First-principles data

CoTiGe in P31m was studied in HSE06, where its density of states N(E) averaged over approximately E_F ± 0.4 eV equals 0.308 states/eV per atom, its spin polarization near the Fermi level equals -25.36 % and its maximum atom-resolved spin moment equals 1.722 μ_B.
ScNbSi in P4/nmm was studied in PBEsol, where its mean atomic volume equals 18.0 Å³ per atom.
MoTi5N6 in I4/mmm was studied in TM, where its density of states N(E) averaged over approximately E_F ± 0.4 eV equals 0.760 states/eV per atom.
Eu2ZnCu3Ga4 in Cm was studied in PBEsol, where its crystal density equals 7.889 g/cm³, its mean nearest-neighbour (NN) spacing equals 2.575 Å, its average distance d_avg from Cu to the 4 nearest atoms equals 2.443 Å and its average distance d_avg from Zn to the 4 nearest atoms equals 2.518 Å.
Within r2SCAN+rVV10, Mn at the Cu position in CdCu2GeS3Te in Cm (sublattice concentration 1/8) (remark: doubtful: the moment doesn't fit the electron count, so bands are partly filled on this k-mesh) is found to have a net spin magnetisation per cell of 4.201 μ_B and a maximum atom-resolved spin moment of 4.179 μ_B.
A 2D sheet of ScOI (scandium oxyiodide) in C2/m (2 layers thick) was studied in r2SCAN+D3(BJ), where its cleavage energy equals 0.24 J m-2.
The (10-10) surface of ZnIr2Sn2 in P-3m1 (11.3 Å film) was studied in r2SCAN+rVV10 (remark: doubtful), where its WF equals 4.71 eV.
Within LDA, the (100) surface of Ca2Pd2Ag in Immm (8.9 Å film) (remark: doubtful: it includes the strain energy of another functional's geometry) is found to have a γ_surf of 1.12 J m-2.
Se at the N position in Co4N (tetracobalt nitride) in Pm-3m (sublattice concentration 1/8) was studied in r2SCAN, where its density of states N(E) averaged over approximately E_F ± 0.4 eV equals 0.862 states/eV per atom, its spin polarization near the Fermi level equals -69.53 %, its net spin magnetisation per cell equals 51.18 μ_B and its maximum atom-resolved spin moment equals 2.083 μ_B.
La2Pt3NiAl4 in P-4m2 was studied in HSE06, where its density of states N(E) averaged over approximately E_F ± 0.4 eV equals 0.588 states/eV per atom.
P at the O position in K2H2MnOF5 in P2_1/m (sublattice concentration 1/4) was studied in HSE06 (remark: not the ground state), where its a equals 6.176 Å, its unit cell dimension b equals 8.145 Å, its c equals 6.476 Å, its mean dopant–neighbour distance over the 2 closest atoms equals 1.413 Å and its change in cell volume per atom equals 2.741 %.
Within HISS, F at the O position in Y4O in Pm-3m (sublattice concentration 1/8) is found to have a density of states N(E) averaged over approximately E_F ± 0.4 eV of 1.085 states/eV per atom.
Within HSE06, the (110) facet of Sn4Pb2S3Se3 in P2/m (3.6-Å-thick slab) is found to have a valence band maximum below the vacuum level of 4.91 eV.
Nb at the Ti position in Al2Ni2RhIrTi2 in P-4m2 (sublattice concentration 1/8) was studied in BEEF-vdW, where its ΔE_sub equals 1.05 eV.
Within r2SCAN+D3(BJ), a neutral S-site vacancy (site 2 of 4) in Zr3S4Te2 in P3m1 (36 atoms/cell) is found to have a density of states N(E) averaged over approximately E_F ± 0.4 eV of 0.305 states/eV per atom.
The (010) facet of VLiF6 in C2/m (10.8-Å-thick slab) was studied in r2SCAN, where its E_vac − E_CBM equals 7.04 eV.